Computed values

* Au$_{2}$BiCuIn (P3m1): HSE06 hybrid DFT calculated band gap 0.0 eV